compound, symmetry, case, theory, result
Mg35Mn4GeO40, Cm, -, "r2SCAN+U, without spin-orbit coupling, averaged at 300 K, over all directions", mean hole mass 46.29 mₑ
(110)-oriented CsCl-type RuSi surface, Pm-3m, -, r2SCAN, adsorption energy of whole H2O in r2SCAN -0.36 eV
Hf2Co, Fd-3m, "(100) surface, no spin", r2SCAN, work function 3.63 eV
FeCoAs, P-62m, -, r2SCAN, volume 12.5 Å³/atom
MgAl2N2, R-3m, hydrogen interstitial (H_i), r2SCAN, volume that one added H atom takes up 3.9 Å³; change of the cell's net moment with one H atom added 0.00 μB
ZnAl2P2S, P3m1, -, r2SCAN, formation energy -0.82 eV/atom
Y4BiS2, Cmcm, neutral sulfur vacancy (V_S), r2SCAN+rVV10, change of the net moment by a vacancy 0.00 μB
Zn7Ni11AlCmO32, Cm, -, r2SCAN+U, density 6.07 g/cm³; energy above competing phases 106 meV/atom
(100)-oriented Zn2As2O7 surface, C2/c, -, r2SCAN, surface energy 0.55 J/m2
inverse spinel MgAl2O4, P4_122, -, r2SCAN, energy above competing phases 20 meV/atom
V7(BO3)8, R-3, -, r2SCAN+U, largest atomic moment 1.59 μB; magnetisation 0.36 T; lead of parallel spins over the best other order 3 meV per magnetic atom
Ru9Al7, Pm-3m, -, PBEsol, net magnetic moment 0.00 μB/atom